- amorphous InGaZnO4 generated with a cooling rate of 270 K/ps, O atom (bonded to 1 In and 2 Ga; 1.80 Å from the defect) at an O vacancy holding one H (charge -1; as H on metal; the missing O was bonded to 2 In and 1 Ga; nearest metals Ga at 1.6 Å, In at 2.1 Å, In at 2.7 Å, Ga at 3.5 Å and Ga at 3.6 Å): HSE06 on r2SCAN geometries (remark: such values missed their lab check; a learned potential made the glass; it may ionize in a larger cell; metals trap two of the electrons, and in HSE06 such forms are almost never as stable as charge +1) quadrupole coupling C_Q of ¹⁷O -4.80 MHz